First-principles data

## Hg₃Te₂S (Cmc2₁)
r2SCAN+rVV10 results
remark: without LO-TO splitting
maximum zone-center phonon frequency (no LO-TO splitting): 260 cm^-1

## SrZr(PO₄)₂ (P1̄)
DFT (r2SCAN) results
remark: without LO-TO splitting
maximum zone-center phonon frequency (no LO-TO splitting): 1207 cm^-1

## calcium manganese fluoride CaMn₂F₆ (P4₂/mnm)
r2SCAN+U results
remark: without LO-TO splitting
maximum zone-center phonon frequency (no LO-TO splitting): 464 cm^-1

## Sm3NS3 (Pnma)
DFT (r2SCAN) results
remark: without LO-TO splitting
maximum zone-center phonon frequency (no LO-TO splitting): 590 cm^-1